DFT results

Within PBEsol+D3(BJ)-ATM, GeSiC2 (space group P-6m2) (-1% uniaxial deformation along [0001]) is found to have a volume per atom of 14 Å3/atom.